Computed values

Task: estimate the PBEsol on HSE06 geometries result for the model's 4 As atoms bonded to two Ga, one Al and one In in the In0.5Ga0.5As in a stack of Al2O3 on In0.5Ga0.5As(110) (remark: atoms' shifts narrowly missed their lab check; one small model of the interface; the alloy is an ordered stand-in).
Answer: mean initial-state As 3d binding-energy shift (relative to the mean line inside the In0.5Ga0.5As) -0.09 eV, lowest initial-state As 3d binding-energy shift (relative to the mean line inside the In0.5Ga0.5As) -0.43 eV and highest initial-state As 3d binding-energy shift (relative to the mean line inside the In0.5Ga0.5As) 0.09 eV